[DFT-r2SCAN] BaIr2Ga2 in Fddd: mean Bader charge (Ba) = 1.34 e, mean Bader charge (Ir) = -1.08 e, mean Bader charge (Ga) = 0.41 e
[DFT-r2SCAN] cubic perovskite NpBaO3: formation energy = -3.39 eV/atom
[DFT-r2SCAN] Pd8ScSb2 in #12: unscreened plasma energy of free electrons = 3.24 eV, least unscreened plasma energy over polarisations = 2.69 eV, plasmonic quality −ε1/ε2 at 633 nm = 0.05, sunlight absorbed by an opaque piece = 41 %, daylight through a 10 nm film = 24 %, width of hyperbolic range = 0.00 eV
[DFT-r2SCAN] Fe2Ba2OS2F2 in #139: gap slope with pressure = -7.1 meV/GPa, calculated gap slope with log volume = 0.52 eV, calculated least direct gap slope with log volume = 0.52 eV, log moment slope with log volume = 0.11, hydrostatic bulk modulus = 73.5 GPa
[DFT-r2SCAN] Al2Ni in #140: colour CIELAB (L*) = 81, colour CIELAB (a*) = 9, colour CIELAB (b*) = 11, colour CIELAB (C*) = 14
[DFT-r2SCAN] Mo7Ta in #47: electrons per atom (filled shells, Ta 5d) = 3.9, band centre from the Fermi level (filled shells, Ta 5d) = -2.59 eV, electrons per atom (filled shells, Mo 4d) = 5.2, band centre from the Fermi level (filled shells, Mo 4d) = -2.80 eV
[DFT-r2SCAN] MgBi4O8 in #2: elastic constant (C44) = 36.2 GPa, elastic constant (C55) = 39.6 GPa, elastic constant (C66) = 56.2 GPa, elastic constant (C14) = -11.6 GPa, elastic constant (C15) = 16.5 GPa, elastic constant (C16) = -20.4 GPa
[DFT-r2SCAN] IrNi2 in #12: states at the Fermi level per eV per atom of its element (Ni 3d) = 1.09, states at the Fermi level per eV per atom of its element (Ir 5d) = 1.09
[r2SCAN+U] Cr2FeCsO8 in #12: net magnetic moment = 0.00 μB/atom
[DFT-r2SCAN] RhGaO3 in #148: distance to the next valence band = 0.00 eV
[DFT-r2SCAN] Ni3Sr8N8 in #12: mean Bader charge (Sr) = 1.44 e, mean Bader charge (Ni) = 0.45 e, mean Bader charge (N) = -1.61 e
[DFT-r2SCAN] CaPdGa4 in Cmcm: permittivity at 633 nm (ε1) = -12, permittivity at 633 nm (ε2) = 25
[r2SCAN+rVV10] ULa3K3Se8 in #166: electron mass (in the ab plane) = 14 m_e
[DFT-r2SCAN] In8Sb in I4/mmm: density = 7.13 g/cm³
[r2SCAN+rVV10] C22H16F6O2S2 in #2: bulk modulus = 12 GPa
[DFT-r2SCAN] Co6MgAs3P in #38: net magnetic moment = 0.00 μB/atom
[r2SCAN+rVV10] InKSb in #12: electron density of states mass = 0.28 m_e, effective density of conduction states at 300 K = 3.7e+18 per cm³, distance to the next conduction band = 1.03 eV, hole mass = 0.53 m_e, hole density of states mass = 0.95 m_e, effective density of valence states at 300 K = 2.3e+19 per cm³
[r2SCAN+rVV10] ZnGdCsTe3 in #63: calculated least direct gap slope with log volume = 0.89 eV, log moment slope with log volume = 0.01, hydrostatic bulk modulus = 21.0 GPa
[DFT-r2SCAN] AuBa2Ge3 in #69: mean Bader basin volume (Ba) = 28.1 Å³, mean Bader basin volume (Au) = 30.2 Å³, mean Bader basin volume (Ge) = 26.9 Å³
[DFT-r2SCAN] Bi2SnIn8 in #71: width of hyperbolic range = 0.00 eV, mean interband ε2 from 800 to 2500 nm = 90
[DFT-r2SCAN] ZnMgS2 in #26: electron mass (along a) = 0.22 m_e, electron mass (along c) = 0.27 m_e, electron mass (along b) = 0.28 m_e
[DFT-r2SCAN] Nb2TiC3 in #12: interband ε2 (3 eV) = 12, interband ε2 (5 eV) = 11
[r2SCAN+SOC] In2AgNaS4 in #82: valence spin splitting = 0.00 meV, conduction spin splitting = 0.00 meV
[DFT-r2SCAN] BaPd5Au7 in Imm2: nearest neighbours (Pd–Au) = 2.71 Å, nearest neighbours (Pd–Pd) = 2.71 Å, nearest neighbours (Ba–Au) = 3.19 Å